First-principles data

Crystal  Space group  System  Method  Interatomic distance of the most elongated Ga-Sb neighbor pair at 12.5% strain in tension [Å]  Interatomic distance of the most elongated Ga-Sb neighbor pair at 15% strain in tension [Å]  Interatomic distance of the most elongated Ga-Sb neighbor pair at 17.5% strain in tension [Å]  Interatomic distance of the most elongated Ga-Sb neighbor pair at 20% strain in tension [Å]  Interatomic distance of the most elongated Ga-Sb neighbor pair at 20.6% strain in tension [Å]  Interatomic distance of the most elongated Ga-Sb neighbor pair at 21.2% strain in tension [Å]
GaSb  F-43m  in tension along [110], other stresses relaxed  r2SCAN  2.789  2.819  2.850  2.879  2.883  2.888